DFT results

| Formula | Case | Theory | Remark | κ_L (300 K, defect IFC perturbation only) [W/m-K] |
|---|---|---|---|---|
| 4H-silicon carbide | iron atom occupying a silicon lattice site, 4H polytype, hexagonal (h) Si site, charge +2, 2 unpaired electrons, no free-carrier scattering, 1e20 defects/cm³, averaged over directions | HSE06 (partly with r²SCAN force constants) + T-matrix and Boltzmann transport | the same calculation in r2SCAN missed its lab check on dopants that give free carriers; the defect's scattering is probably a little low; leaves out scattering by the defect's spin or reorientation; from a small supercell, whose images affect the defect strongly | 298 |